Computed values

Q: What does r2SCAN+rVV10 give for LaSb2P (space group Pm)?
A: The spectral reflectance R(λ) at 450 nm is 48 %, the spectral reflectance R(λ) at 550 nm is 52 %, the spectral reflectance R(λ) at 633 nm is 57 % and the spectral reflectance R(λ) at 650 nm is 57 %.

Q: What does DFT (r2SCAN) give for TaW₇ intermetallic (space group Im3̄m)?
A: The spectral reflectance R(λ) at 450 nm is 53 %, the spectral reflectance R(λ) at 550 nm is 54 %, the spectral reflectance R(λ) at 633 nm is 58 % and the spectral reflectance R(λ) at 650 nm is 58 %.

Q: What does DFT (r2SCAN) give for ruthenium silver arsenide (RuAgAs) (space group P4/nmm)?
A: The spectral reflectance R(λ) at 450 nm is 42 %, the spectral reflectance R(λ) at 550 nm is 58 %, the spectral reflectance R(λ) at 633 nm is 56 % and the spectral reflectance R(λ) at 650 nm is 55 %.

Q: What does DFT (r2SCAN) give for Zr₃Ni₂Zn₉ intermetallic (space group Immm)?
A: The spectral reflectance R(λ) at 450 nm is 49 %, the spectral reflectance R(λ) at 550 nm is 52 %, the spectral reflectance R(λ) at 633 nm is 53 % and the spectral reflectance R(λ) at 650 nm is 54 %.

Task: estimate the DFT (r2SCAN) result for Ti₃CNS (space group P3̄m1).
Answer: spectral reflectance R(λ) at 450 nm 36 %, spectral reflectance R(λ) at 550 nm 53 %, spectral reflectance R(λ) at 633 nm 63 % and spectral reflectance R(λ) at 650 nm 64 %

Q: What does DFT (r2SCAN) give for Ca₂In₇Sn₂ intermetallic (space group C2/m)?
A: The spectral reflectance R(λ) at 450 nm is 76 %, the spectral reflectance R(λ) at 550 nm is 78 %, the spectral reflectance R(λ) at 633 nm is 78 % and the spectral reflectance R(λ) at 650 nm is 79 %.

Task: estimate the DFT (r2SCAN) result for calcium zinc silicide (Ca₃Zn₄Si₂) (space group C2/m).
Answer: spectral reflectance R(λ) at 450 nm 49 %, spectral reflectance R(λ) at 550 nm 57 %, spectral reflectance R(λ) at 633 nm 60 % and spectral reflectance R(λ) at 650 nm 61 %

Task: estimate the DFT (r2SCAN) result for Ca3Mg4Ge4 (space group Immm).
Answer: spectral reflectance R(λ) at 450 nm 62 %, spectral reflectance R(λ) at 550 nm 53 %, spectral reflectance R(λ) at 633 nm 50 % and spectral reflectance R(λ) at 650 nm 49 %

Task: estimate the DFT (r2SCAN) result for BaZnIn₃ intermetallic (space group I4̄m2).
Answer: spectral reflectance R(λ) at 450 nm 60 %, spectral reflectance R(λ) at 550 nm 58 %, spectral reflectance R(λ) at 633 nm 57 % and spectral reflectance R(λ) at 650 nm 58 %

Q: What does DFT (r2SCAN) give for Sr2Ni2In (space group C2/c)?
A: The spectral reflectance R(λ) at 450 nm is 52 %, the spectral reflectance R(λ) at 550 nm is 55 %, the spectral reflectance R(λ) at 633 nm is 59 % and the spectral reflectance R(λ) at 650 nm is 60 %.

Q: What does DFT (r2SCAN) give for Ir2ZrIn (space group Pmmm)?
A: The spectral reflectance R(λ) at 450 nm is 52 %, the spectral reflectance R(λ) at 550 nm is 49 %, the spectral reflectance R(λ) at 633 nm is 49 % and the spectral reflectance R(λ) at 650 nm is 49 %.

Task: estimate the DFT (r2SCAN) result for Hf₄PtAg intermetallic (space group P4/mmm).
Answer: spectral reflectance R(λ) at 450 nm 48 %, spectral reflectance R(λ) at 550 nm 57 %, spectral reflectance R(λ) at 633 nm 50 % and spectral reflectance R(λ) at 650 nm 49 %